Simulation summary

Crystal; Space group; System; Method; Result
Na3Ba3PBi2 (10-10) surface; P-62m; 14.5 Å thick film; MACE-MPA-0 (machine-learned potential); surface formation energy 0.52 J/m²
CaAgP; P-62m; -; r²SCAN; ω_max(Γ) of the simulation cell 268.9 cm⁻¹
Ba2AuO2Cl; R-3m; -; HSE06; bulk modulus 44 GPa
TlSbTeO6 (11-20) surface; P312; 10.6 Å thick film; EV93; electron affinity 4.36 eV